First-principles data

| crystal | system | theory | remark | average length of the stretching bonds [Å] |
|---|---|---|---|---|
| Q³ α-cristobalite SiO2(101) surface (4.9 SiOH nm⁻²) | band of the O-H stretch of hydrogen-bonded OH bonded to Si (one mode per cell) at the reacting site after the step O-SiMe3* + MoO2Cl2 → O-MoO2Cl* + SiMe3Cl (earlier: SiMe3(NMe2) binds at O-H and loses NMe2 as HNMe2), 1.6 nm² cell | rev-vdW-DF2 | the product may have lower forms | 0.985 |